Simulation summary

Compound	Symmetry	Functional	Valence-band spin-splitting energy [meV]	Valence-band linear Rashba/Dresselhaus spin-splitting coefficient [eV Å]	SOC-induced conduction-band spin splitting [meV]	CB spin-splitting coefficient α [eV Å]
Pb<sub>6</sub>Te<sub>4</sub>O<sub>12</sub>Br<sub>4</sub>	C2/m, #12	r2SCAN + spin-orbit coupling	0.00	0.00	0.00	0.00
HfKRbO<sub>3</sub>	C2/c, #15	r2SCAN + spin-orbit coupling	0.00	0.00	0.00	0.00